| formula | symmetry | system | functional | remark | result |
|---|---|---|---|---|---|
| Y2Au3AgGa4 | P-4m2 | neutral yttrium self-interstitial, 30-atom cell | r²SCAN | - | density of states N(E) averaged over approximately E_F ± 0.4 eV 0.358 states/eV per atom |
| Zr2AuZn | P4/mmm | neutral antisite zinc on the gold sublattice, 32-atom cell | r²SCAN | - | density of states N(E) averaged over approximately E_F ± 0.4 eV 0.903 states/eV per atom |
| Mo4C3Si | Pmm2 | neutral antisite silicon on the carbon sublattice (site 3 of 3), 32-atom cell, from the pure elements | r²SCAN+SOC | doubtful: it includes the strain energy of another functional's geometry | ΔE_f 0.54 eV |
| Ta2VO6 | P4_2/mnm | substitutional gallium impurity at the vanadium site, 1 in 4 | BEEF-vdW | not the ground state; doubtful: it includes the strain energy of another functional's geometry | substitution energy E_sub 1.97 eV |
| Ru10CuRh5Pt4 | Cm | middle pair | GGA-PBEsol | - | density of states N(E) averaged over approximately E_F ± 0.4 eV 1.115 states/eV per atom |
| Mg3IrZn8 | P3m1 | neutral Zn-on-Mg antisite (next to 3 Ir, 1 Mg and 12 Zn), 36-atom cell | r²SCAN | - | density of states N(E) averaged over approximately E_F ± 0.4 eV 0.250 states/eV per atom |
| Pb2ZrNbO6 | R3m | substitutional bismuth impurity at the lead site (site 1 of 2), 1 in 8 | GGA-PBEsol | doubtful: a missing or small moment may come from starting with too little spin, or none | substitution energy E_sub 1.09 eV |
| LuNiAl2(110) surface | Cmcm | 11.1 Å film | HSE | - | density of states N(E) averaged over approximately E_F ± 0.2 eV 0.374 states/eV per atom |
| ZrAuGa | F-43m | (110) surface, 13.2 Å film | r²SCAN | - | average nearest-neighbor distance 2.670 Å; film thickness measured between the outermost atomic centers 11.11 Å; shortest interatomic contact 2.607 Å |
| La2PdCu3Al4 | P-4m2 | substitutional silicon impurity at the aluminum site (site 1 of 3), 1 in 16 | HSE | doubtful: it includes the strain energy of another functional's geometry | substitution energy E_sub -0.20 eV |
| SnHgMg2S3Te | Imm2 | - | PET-OMat-S (machine-learned potential) | - | volume per atom 24.2 Å³ per atom |
| Co5CuGa4 | P4/mmm | - | GGA-PBEsol | - | elastic constant C13 165.4 GPa; elastic constant C33 277.2 GPa; elastic constant C44 129.6 GPa; largest atomic spin magnetic moment 0.368 μ_B; Poisson's ratio (Voigt–Reuss–Hill average) 0.308; polycrystalline P-wave velocity 5.839 km/s |
| trigonal silver fulminate (AgNCO) | R-3 | Ge substituting for C, 1 in 6 | r²SCAN+D3(BJ) | doubtful: it includes the strain energy of another functional's geometry | substitution energy E_sub 0.60 eV |
| Ru3Co3Ni2Al4(100) surface | P2/m | 12.1 Å film | HSE | - | theoretical band gap E_g 0.00 eV |
| Zr3Co2Cu3 | P31m | neutral interstitial carbon atom, 24-atom cell | HISS | - | density of states N(E) averaged over approximately E_F ± 0.4 eV 0.435 states/eV per atom |
| Hf6AgSb2 | - | thin (10-10)-oriented layer, about 13 Å thick (on the ordered crystal's own axes), with Sc for the outermost Hf | r²SCAN | - | WF 3.67 eV |
| Co3Si | I4/mcm | substitutional germanium impurity at the silicon site, 1 in 8 | r²SCAN | doubtful: the cell isn't fully relaxed | density of states N(E) averaged over approximately E_F ± 0.4 eV 0.950 states/eV per atom; near-E_F spin polarization -62.44 %; total magnetization of the cell 25.99 μ_B; largest atomic spin magnetic moment 1.433 μ_B |
| Zr2PdGa(110) surface | P4/mmm | 6.4 Å film | r²SCAN | - | density of states N(E) averaged over approximately E_F ± 0.2 eV 0.821 states/eV per atom |
| Mg4IrRhGe2 | P-6m2 | (11-20) surface, 4.3 Å film | r²SCAN | - | γ_surf 1.22 J/m2 |
| Pb3SnS4 | Pmn2_1 | neutral vacant sulfur site (site 1 of 3), 32-atom cell | HSE | - | average displacement of first-nearest-neighbor atoms away from the defect site -0.110 Å; maximum host-atom displacement Δr_max 0.409 Å |
| Co8Ni2Pt | C2/m | - | r²SCAN+rVV10 | - | density of states N(E) averaged over approximately E_F ± 0.4 eV 0.849 states/eV per atom; near-E_F spin polarization -69.71 %; largest atomic spin magnetic moment 2.037 μ_B |
| MgZnSe2 | Pmn21 | (100) surface, 6.1 Å film | HSEsol | - | electron affinity χ 3.25 eV |
| LaZn3In | C2/m | Ga substituting for Zn (4-fold site), 1 in 18 | GGA-PBEsol | - | density of states N(E) averaged over approximately E_F ± 0.4 eV 0.445 states/eV per atom |
| Zr3AlSe | Cmcm | - | GGA-PBEsol | - | K_0 113 GPa |